DFT results

We ran r2SCAN+rVV10 on the etch step (*Si)3SiF + F(g) → (*Si)2SiF2 + *Si• (F• breaking the Si-Si back bond) on Si(111), with one F on each top Si atom (1.15 nm² cell) (remark: its electronic state is in doubt) and found that its zero-point vibrational energy correction to the reaction energy, separated reactants to product is 0.06 eV.
When the reaction GeH3* + H* → GeH2* + H2(g) (elimination from an adsorbed fragment; the group's H leaves with the other site's H) at the two atoms of one dimer (Ge-GeH3 and Ge-H) on otherwise hydrogen-terminated Si(001) 2x1 surface (2.36 nm² surface cell) is calculated with r2SCAN+rVV10 (remark: the path's product lies well above the lowest), the difference in zero-point energy between the separated products and the reactant state (products minus reactant) is -0.18 eV.
When the reaction O-SiH2(NHtBu)* + H → O-SiH(NHtBu)* + H2 (hydrogen abstraction by a radical; following O-H* + SiH2(NHtBu)2 → O-SiH2(NHtBu)* + tBuNH2; the grafted Si is bonded to one O of the surface) on α-cristobalite SiO$_2$(101) surface with 4.9 single silanol groups/nm² (1.63 nm² supercell) is calculated with r2SCAN+rVV10, the ZPE(separated products) − ZPE(separated reactants) is 0.01 eV.